## ordered Cd0.8Hg0.2Te (Cm, #8)
Stillinger-Weber (force field) results
lowest zone-centre optic mode frequency (negative when imaginary): 47.25 cm-1

## V8Ir (I4/mmm, #139)
GGA-PBEsol results
lowest zone-centre optic mode frequency (negative when imaginary): 132.2 cm-1

## Fe7Co (I4/mmm)
GGA-PBEsol results
lowest zone-centre optic mode frequency (negative when imaginary): 210.0 cm-1

## Ba2MgF6 (I4/mmm, #139)
GGA-PBEsol results
lowest zone-centre optic mode frequency (negative when imaginary): 74.77 cm-1